Calculated properties

Q: What does DFT-r2SCAN give for an O atom (bonded to 1 In and 3 Zn; 3.02 Å from the defect) at interstitial H (charge -1; as a hydroxyl; nearest metals Zn at 2.2 Å, In at 2.4 Å, In at 2.6 Å, Zn at 2.7 Å and Zn at 2.8 Å) in a-InGaZnO (In:Ga:Zn = 2:1:3) (remark: not checked against measurements; a learned potential made the glass; it may ionize in a larger cell; metals trap two of the electrons, and in HSE06 such forms are almost never as stable as charge +1; without the cell's charged background, about 0.2 eV higher per unit of positive charge; with the core hole its sign may differ)?
A: The initial-state O 1s core-level binding energy shift relative to the O average in the defect-free film is -0.20 eV and the initial-state O 1s core-level binding energy shift relative to the same atom in the defect-free structure is -0.10 eV.

Task: estimate the r²SCAN on HSE06 geometries result for Ni on Ge's site in rutile GeO2 (P42/mnm) (charge -2, spin 1, about D2h symmetry, nucleus: Ge with 6 O at 1.81 to 1.96 Å, 3.39 Å from the atom with the most spin, mean of 4 alike) (remark: the isotropic part lacks core polarization).
Answer: isotropic component of the germanium-73 hyperfine tensor -1.38 MHz and ⁷³Ge axial hyperfine parameter b (defined by A∥ = a + 2b) -0.09 MHz

Task: estimate the DFT-PBEsol result for Nb2 cluster on Rh(111) (lowest-lying isomer found, unreacted with the support) (remark: the same calculation in r2SCAN+rVV10 missed its lab check).
Answer: binding energy per atom relative to isolated adatoms (positive = bound) -0.20 eV, energy cost of splitting off one atom as an isolated adatom -0.39 eV and formation energy per atom relative to the bulk metal 0.23 eV

Q: What does DFT-PBEsol give for the band of the bend of OH bonded to Hf (one mode per cell) at the reacting site before the step O-H* + MoF6 → O-MoF5* + HF on hydroxylated m-HfO2(-111) with 2.3 terminal and 2.3 bridging OH groups per nm² (simulation cell of 1.3 nm²) (remark: not checked against measurements; other bonds also changed, which the equation doesn't show)?
A: The out-of-plane IR intensity per cell is 19 km/mol.

Task: estimate the detailed balance with unit sticking on rev-vdW-DF2 result for SiHI3 bound to the Si-terminated (210) face of HfSi (unit cell with b < c < a) (remark: this method missed its lab check on binding energies; an adsorbate has partly split; some starts fell apart, so it may be short-lived).
Answer: log10 of the desorption rate constant in s⁻¹ at 200 °C -9.2, log10 of the desorption rate constant in s⁻¹ at 300 °C -4.6 and log10 of the desorption rate constant in s⁻¹ at 400 °C -1.5

Task: estimate the HSE06-D3(BJ)//r²SCAN+rVV10 result for the reaction F* + H* → HF(g) (recombinative desorption) at the two atoms of one dimer (Si-F and Si-H) on 3C-SiC(001)-2×1, otherwise covered with H (surface supercell of 1.52 nm²) (remark: r2SCAN+rVV10 missed its lab check on barriers; no saddle was found).
Answer: forward activation energy 4.33 eV

Task: estimate the harmonic transition-state theory on optB88-vdW//rev-vdW-DF2 result for hydrogen loss from adsorbed CH3CH(CH3)OH (CH3CH(CH3)OH* → CH3CH(CH2)OH* + H*) on the Ru(0001) slab carrying 1.9 preadsorbed C5H4Me groups per nm² (A = 1.59 nm²) (remark: the same calculation in rev-vdW-DF2 missed its lab check on clean surfaces' barriers; any barrier to entering the layer is left out; may be too fast, as any rise to the separated fragments isn't counted).
Answer: log10 γ (reaction probability per gas-phase collision with the surface, no blocking by the layer, 300 °C) -3.4

Task: estimate the DLPNO-CCSD(T)/CBS//B3LYP-D4 plus ωB97M-V/SMD solvation result for the aqueous oxidation of the Si-P bond of Si(OH)3-PH2 (a cluster model of phosphorus-doped silicon) by H2O2 (3 further explicit waters, etchant at 1 mol/L, a second alternative to the lowest path found, multistep oxidation) (remark: this method missed its lab check).
Answer: activation free energy at 25 °C (largest rise from the reactants or any earlier minimum) 108.8 kJ mol⁻¹

Q: What does PW6B95-D3(BJ)//ωB97X-D3(BJ) give for the reactant complex of the gas-phase abstraction by OH from Hf(N(CH3)2)4, giving Hf(CH3NCH2)(N(CH3)2)3 and H2O (doublet spin state) (remark: not checked against measurements)?
A: The H − H(separated reactants) at 298 K is -245.3 kJ mol⁻¹.

Task: estimate the DFT-PBEsol result for polar orthorhombic (Pca21) Hf0.25Zr0.75O2 with Mg on 6.25% of the cation sites and compensating vacancies on 3.12% of the O sites (stress-free, one quasi-random Zr23Hf7Mg2O62 cell, uniform polarization reversal with the polar and spacer layers swapping roles) (remark: the same calculation in r2SCAN+rVV10 missed its lab check; real films switch at far lower fields).
Answer: forward-switching intrinsic Ec, from the steepest gradient of the energy–polarization path 8.1 MV/cm and theoretical intrinsic coercivity from the steepest slope of the polarization-reversal path, backward 3.7 MV/cm

Q: What does DFT-r2SCAN give for Hf migration by the vacancy mechanism in ScAl (Pm-3m) (on Sc's site, paired with a vacancy of Sc)?
A: The net atomic charge of Hf from Bader analysis, lowest-energy state is 0.57 e, the magnetic moment of the hafnium atom in the minimum-energy configuration is 0 Bohr magnetons, the defect relaxation volume in the ground state is -12.3 Å³, the nearest hafnium-aluminum separation in the lowest-energy state is 2.88 Å and the nearest hafnium-scandium separation in the lowest-energy state is 3.29 Å.

Q: What does DFT-r2SCAN give for a Zn atom (bonded to 4 O; 3.67 Å from the defect) at an O vacancy holding one H (charge -1; as H on metal; the missing O was bonded to 3 Ga; nearest metals Ga at 1.2 Å, Ga at 1.8 Å, Ga at 2.8 Å, Ga at 2.9 Å and Zn at 3.5 Å) in amorphous Ga-Zn mixed oxide with a molar Ga-to-Zn ratio of 2:1 (remark: not checked against measurements; a learned potential made the glass; metals trap two of the electrons; without the cell's charged background, about 0.2 eV higher per unit of positive charge; with the core hole its sign may differ)?
A: The initial-state Zn 1s core-level binding energy shift relative to the Zn average in the defect-free film is 0.61 eV and the initial-state Zn 1s core-level binding energy shift relative to the same atom in the defect-free structure is 0.02 eV.